{"compound": "PbCd₅SSe₅", "space_group": "#146", "method": "PBEsol", "hole effective mass mh* harmonically averaged over directions [m_0]": 0.855, "isotropic shear modulus μ (Hill approximation) [GPa]": 9.31, "isotropic Young's modulus in the Voigt–Reuss–Hill (VRH) scheme [GPa]": 26.23, "single-crystal elastic constant C11 [GPa]": 60.44, "single-crystal elastic constant C12 [GPa]": 40.82}
{"compound": "ScAsSSe₃", "space_group": "#1", "method": "TM", "remark": "doubtful", "hole effective mass mh* harmonically averaged over directions [m_0]": 1.158}
{"compound": "BaSrCaF6", "space_group": "Imm2", "method": "r²SCAN+D3(BJ)-ATM", "remark": "doubtful", "hole effective mass mh* harmonically averaged over directions [m_0]": 3.976}
{"compound": "HfBaAs₂O₈", "space_group": "#147", "method": "MS0", "remark": "doubtful", "hole effective mass mh* harmonically averaged over directions [m_0]": 2.107}
{"compound": "HgZn2Te3", "space_group": "C2", "method": "PBEsol", "hole effective mass mh* harmonically averaged over directions [m_0]": 0.306, "isotropic shear modulus μ (Hill approximation) [GPa]": 22.17, "isotropic Young's modulus in the Voigt–Reuss–Hill (VRH) scheme [GPa]": 56.87, "Poisson's ratio νH in the Hill approximation": 0.282, "isotropic aggregate VP [km s⁻¹]": 3.149}
{"compound": "Ga₂InYN₄", "space_group": "#156", "method": "mBEEF", "hole effective mass mh* harmonically averaged over directions [m_0]": 0.694}
{"compound": "In₂GaNaI₆", "space_group": "#148", "method": "LDA", "hole effective mass mh* harmonically averaged over directions [m_0]": 3.797}
{"compound": "BiBeO₃", "space_group": "#146", "method": "r2SCAN", "hole effective mass mh* harmonically averaged over directions [m_0]": 2.462}
{"compound": "CoSr₂BaSi₂O₈", "space_group": "#164", "method": "PBEsol+U", "hole effective mass mh* harmonically averaged over directions [m_0]": 3.185, "highest spin moment of any atom [Bohr magnetons]": 2.736}
{"compound": "Cd2SnGeP4", "space_group": "I-4", "method": "PBEsol", "hole effective mass mh* harmonically averaged over directions [m_0]": 0.130, "isotropic shear modulus μ (Hill approximation) [GPa]": 33.20, "isotropic Young's modulus in the Voigt–Reuss–Hill (VRH) scheme [GPa]": 85.85, "single-crystal elastic constant C11 [GPa]": 99.55, "single-crystal elastic constant C12 [GPa]": 53.59}
{"compound": "AlInCu₂Te₄", "space_group": "#82", "method": "r2SCAN", "hole effective mass mh* harmonically averaged over directions [m_0]": 0.227}
{"compound": "CdCs₂Cl₃I", "space_group": "#107", "method": "LDA", "remark": "doubtful", "hole effective mass mh* harmonically averaged over directions [m_0]": 1.542}
{"compound": "SnSc₂CaO₆", "space_group": "#146", "method": "PBEsol", "hole effective mass mh* harmonically averaged over directions [m_0]": 2.617, "isotropic shear modulus μ (Hill approximation) [GPa]": 70.67, "isotropic Young's modulus in the Voigt–Reuss–Hill (VRH) scheme [GPa]": 184.5, "single-crystal elastic constant C11 [GPa]": 278.2, "single-crystal elastic constant C12 [GPa]": 135.6}
{"compound": "WMgO₄", "space_group": "#15", "method": "r2SCAN", "remark": "doubtful", "hole effective mass mh* harmonically averaged over directions [m_0]": 1.519}
{"compound": "Ga₂Li₂STe₃", "space_group": "#5", "method": "r2SCAN", "hole effective mass mh* harmonically averaged over directions [m_0]": 0.436}
{"compound": "Al₅GaAs₅Sb", "space_group": "#156", "method": "LDA", "remark": "doubtful: the gap is so narrow that the bands may be inverted", "hole effective mass mh* harmonically averaged over directions [m_0]": 0.250}
{"compound": "TlNaK₂I₄", "space_group": "#10", "method": "PBEsol", "hole effective mass mh* harmonically averaged over directions [m_0]": 1.233, "isotropic shear modulus μ (Hill approximation) [GPa]": 6.72, "isotropic Young's modulus in the Voigt–Reuss–Hill (VRH) scheme [GPa]": 17.48, "Poisson's ratio νH in the Hill approximation": 0.300, "isotropic aggregate VP [km s⁻¹]": 2.367}
{"compound": "AlPS₄", "space_group": "#82", "method": "PBEsol+D3", "hole effective mass mh* harmonically averaged over directions [m_0]": 0.892}
{"compound": "Ge₂PtS₆", "space_group": "#12", "method": "OFR2", "hole effective mass mh* harmonically averaged over directions [m_0]": 0.665}
{"compound": "CdHg2ZnTeS3", "space_group": "Amm2", "method": "r2SCAN", "hole effective mass mh* harmonically averaged over directions [m_0]": 0.144, "highest Γ-point phonon frequency of the simulation cell [cm-1]": 286.5, "mixing energy relative to CdHg₂ZnTe₄ and CdHg₂ZnS₄ in the Amm2 structure [meV/atom]": 8.881}
{"compound": "Zr₃HfO₈", "space_group": "#21", "method": "r2SCAN", "remark": "doubtful", "hole effective mass mh* harmonically averaged over directions [m_0]": 1.173}
{"compound": "Ba4S3O", "space_group": "C2/m", "method": "PBEsol", "hole effective mass mh* harmonically averaged over directions [m_0]": 0.526, "isotropic shear modulus μ (Hill approximation) [GPa]": 18.69, "isotropic Young's modulus in the Voigt–Reuss–Hill (VRH) scheme [GPa]": 49.51, "Poisson's ratio νH in the Hill approximation": 0.325, "isotropic aggregate VP [km s⁻¹]": 3.838}
{"compound": "NaIrS2", "space_group": "R-3m", "method": "r2SCAN", "hole effective mass mh* harmonically averaged over directions [m_0]": 0.888}
{"compound": "ZnSe₂C₂O₆F₆", "space_group": "#148", "method": "HSE06+D3(BJ)", "hole effective mass mh* harmonically averaged over directions [m_0]": 2.617, "isotropic shear modulus μ (Hill approximation) [GPa]": 8.19, "isotropic Young's modulus in the Voigt–Reuss–Hill (VRH) scheme [GPa]": 20.26, "single-crystal elastic constant C11 [GPa]": 34.54, "single-crystal elastic constant C12 [GPa]": 5.24, "single-crystal elastic constant C13 [GPa]": 4.89}
{"compound": "KLiB2O4", "space_group": "I-4", "method": "LDA", "hole effective mass mh* harmonically averaged over directions [m_0]": 2.079}
{"compound": "AlZnSbTe", "space_group": "#160", "method": "OFR2", "hole effective mass mh* harmonically averaged over directions [m_0]": 0.213}
{"compound": "Pb₄SrS₅", "space_group": "#71", "method": "LDA", "hole effective mass mh* harmonically averaged over directions [m_0]": 0.175}
{"compound": "BeZnSi2Sb2P2", "space_group": "C2", "method": "AK13", "hole effective mass mh* harmonically averaged over directions [m_0]": 0.251}
{"compound": "SrMgAsO4F", "space_group": "C2/c", "method": "r²SCAN+D3(BJ)-ATM", "remark": "doubtful", "hole effective mass mh* harmonically averaged over directions [m_0]": 4.311}
{"compound": "Cu2CdSiTe2S2", "space_group": "Fmm2", "method": "PBEsol", "hole effective mass mh* harmonically averaged over directions [m_0]": 0.443, "isotropic shear modulus μ (Hill approximation) [GPa]": 24.12, "isotropic Young's modulus in the Voigt–Reuss–Hill (VRH) scheme [GPa]": 64.49, "highest Γ-point phonon frequency of the simulation cell [cm-1]": 425.7, "mixing energy relative to Cu₂CdSiS₄ and Cu₂CdSiTe₄ in the I4̄2m structure [meV/atom]": 53.13, "Poisson's ratio νH in the Hill approximation": 0.337}
{"compound": "Al₂B₂PAs₃", "space_group": "#8", "method": "mBJ", "hole effective mass mh* harmonically averaged over directions [m_0]": 0.337}
{"compound": "AgBa₂LiAs₂", "space_group": "#187", "method": "PBEsol", "hole effective mass mh* harmonically averaged over directions [m_0]": 0.091, "isotropic shear modulus μ (Hill approximation) [GPa]": 31.24, "isotropic Young's modulus in the Voigt–Reuss–Hill (VRH) scheme [GPa]": 76.45, "single-crystal elastic constant C11 [GPa]": 100.5, "single-crystal elastic constant C12 [GPa]": 27.39}